Calculated properties

Q: What does RPBE-D3//r2SCAN+rVV10 give for Hf(OEt)4 adsorbed on Si(100)-(2×1), with one Cl on each dimer atom (coverage 0.42 per nm², reacted: HfC8H20O4Cl2 (with Cl2 from the surface, on Si)) (remark: not checked against measurements; counts from the monomer, though the vapour can be largely dimers; other products may be lower)?
A: The ΔE_ads, reactive, from the gas phase (exothermic < 0) is -0.66 eV.

Task: estimate the ωB97M-V//r2SCAN+rVV10 result for AlMe3 adsorbed on amorphous SiO2 with 4.1 OH per nm² (coverage 0.69 per nm², reacted: split into AlC2H6 (on O) and CH3 (on Si), 1 Al-C bond opened) (remark: the same calculation in r2SCAN+rVV10 missed its lab check; one small patch, and a learned potential made the glass; counts from the monomer, though the vapour can be largely dimers; the surface is metastable, as it has a lower form; other products may be lower).
Answer: ΔE_ads, reactive, from the gas phase (exothermic < 0) -2.38 eV